crystal & symmetry & case & functional & remark & result \\
\hline
TiSn3S7Se & R3m & I atom occupying a S lattice site (IS) (site 3 of 3), substituted fraction x = 1/14 & PBEsol & - & energy of substitution -0.10 eV \\
Y5Ag & P4/mmm & - & r2SCAN+D3(BJ)+SOC & - & density of states within about 0.2 eV of the Fermi energy 1.477 states/eV per atom \\
AcScO3 & Imma & - & r2SCANh & - & calculated widest gap in the density of states around EF 5.547 eV; calculated occupied-unoccupied gap 5.547 eV \\
Sr3B2O6 & R-3c & Ge atom occupying a B lattice site (GeB), substituted fraction x = 1/8 & HSE06 & - & energy of substitution 4.46 eV \\
La2FeZnC & P4/mmm & Ni substituting for Zn, 1 in 6 & AM05 & - & degree of spin polarisation around EF -20.24 %; largest on-site spin moment 0.747 μ_B \\
Ca2MgS3 & P-3m1 & (11-20) surface, 9.7 Å film & PBEsol+D3(BJ) & - & calculated minimum direct energy gap 2.049 eV \\
Tl3AsSe2S & Cm & - & LDA & doubtful: the gap is so narrow that the bands may be inverted & harmonic mean of the directional hole effective masses 0.248 m_0 \\
CaZn2Si2(100) surface & I4/mmm & 4.2 Å slab & HSE06 & doubtful: it includes the strain energy of another functional's geometry & surface energy γ 0.93 J/m² \\